Task: estimate the DD-r2SCANH result for cubic perovskite KMnCl3 (at 2 GPa).
Answer: net magnetic moment μ 0.00 μB per atom